Computed values

Q: What does r2SCAN+U give for the (01-11) Sr3MnSn2O9 surface (space group P-3m1, no. 164) (outermost layer MnSn2O6, subsurface Sr3O3, from the bulk band edges)?
A: The VBM depth below vacuum is 5.88 eV.

Task: estimate the r²SCAN result for the (001) Ba7Fe(BO3)6 surface (space group P-1, no. 2) (outermost layer Ba, subsurface 3 O, from the bulk band edges).
Answer: VBM depth below vacuum 3.86 eV